RPBE on r2SCAN geometries gives an extra In atom in amorphous Cu50Zr50 (relaxed from the largest voids, mean over sites) (remark: not checked against measurements; a learned potential made the glass; some hops don't start from their lowest state; some hops end in hardly any well) an E_sol at the saddle point of the easiest hop, referenced to bulk In of 1.03 eV. RPBE on r2SCAN geometries gives an extra Y atom in amorphous Zr41Si11N48 (relaxed from the largest voids, mean over sites) (remark: the same calculation in r2SCAN missed its lab check; a learned potential made the glass; other atoms move most in some hops; an estimate, as the glass settled further at some sites; single hops understate the barrier to diffusion) an E_sol at the saddle point of the easiest hop, referenced to bulk Y of 0.85 eV.